FInMoO$_{4}$ (C2/m), vanadium replacing molybdenum, sublattice concentration 1/4
functional: PBEsol
net spin moment of the cell: 1 μB
largest spin moment on one atom: 0.275 μB

TlSe-type GaInTe$_{2}$ (I4/mcm), nickel replacing indium (Ni$_\text{In}$), sublattice concentration 1/8
functional: PBEsol
remark: doubtful: the moment doesn't fit the electron count, so bands are partly filled on this k-mesh
net spin moment of the cell: 0.851 μB
largest spin moment on one atom: 0.649 μB

Au$_{2}$F$_{8}$Mg (P2$_{1}$/c), bismuth replacing magnesium (Bi$_\text{Mg}$), sublattice concentration 1/4
functional: r2SCAN+D4
net spin moment of the cell: 1 μB
largest spin moment on one atom: 0.616 μB

NbO$_{4}$Y (P2/c), neutral niobium interstitial (Nb$_\text{i}$), supercell of 24 atoms
functional: MVS
net spin moment of the cell: 1 μB
largest spin moment on one atom: 0.394 μB

BiSb$_{3}$Se$_{4}$Te$_{2}$, phosphorus replacing tellurium (P$_\text{Te}$) (next to 1 Bi and 5 Sb) in a sheet, sublattice concentration 1/4
functional: PBEsol
remark: doubtful: the moment doesn't fit the electron count, so bands are partly filled on this k-mesh
net spin moment of the cell: 0.712 μB
largest spin moment on one atom: 0.072 μB

ilmenite-type MgO$_{3}$Ti, indium replacing titanium (In$_\text{Ti}$), sublattice concentration 1/8
functional: PBEsol
net spin moment of the cell: 1 μB
largest spin moment on one atom: 0.134 μB

AtFr (Pm-3m), neutral astatine vacancy (V$_\text{At}$), supercell of 32 atoms
functional: HSE06
remark: doubtful
net spin moment of the cell: 1 μB

S (P32), Co substituting for S (site 2 of 2), 1 in 27
functional: mTASK
net spin moment of the cell: 3.014 μB
largest spin moment on one atom: 2.421 μB

CaCl$_{2}$O$_{2}$Pb$_{2}$, indium replacing lead (In$_\text{Pb}$) in a sheet, sublattice concentration 1/10
functional: r2SCAN
net spin moment of the cell: 1 μB
largest spin moment on one atom: 0.158 μB

Ni$_{2}$O$_{4}$Si spinel, copper replacing nickel (Cu$_\text{Ni}$), sublattice concentration 1/8
functional: r2SCAN+rVV10
net spin moment of the cell: 15 μB
largest spin moment on one atom: 1.663 μB

Cs$_{2}$H$_{6}$InNa (Fm-3m), strontium replacing cesium (Sr$_\text{Cs}$), sublattice concentration 1/8
functional: r2SCAN
remark: doubtful
net spin moment of the cell: 0.249 μB
largest spin moment on one atom: 0.007 μB

FeRbS$_{2}$ (C2/m), bromine replacing sulfur (Br$_\text{S}$) (2-fold site), sublattice concentration 1/20
functional: MS-B86bl
net spin moment of the cell: 1 μB
largest spin moment on one atom: 3.033 μB